formula  symmetry  theory  remark  effective mass of electrons [mₑ]
InAlTeS2  Cm  r2SCAN+D3(BJ)  doubtful  0.24
Sn4S5O  Cm  rVV10  -  0.86
Cs2CdCl2Br2  I4/mmm  DFT (r2SCAN)  -  0.48
ScNbS4  C2/m  MS-PBEl  -  0.44
LiAg2NbS4  P-42m  DFT (PBEsol)  -  1.25
HfH2SeS  C2/m  TASK  -  0.58
Mo3S3Se2Te  P3m1  GFN1-xTB (tight binding)  doubtful: it relaxed to a cell whose proportions differ from the given one's by over 8%  0.87
Be2GeSiAs4  I-4  BEEF-vdW  -  0.31